ScZrAs2 (R-3m), spin-orbit: if heavy by r²SCAN → resistivity at 300 K of a square wire 8 nm wide in r2SCAN, with any correction for spin-orbit coupling 41.4 μΩ cm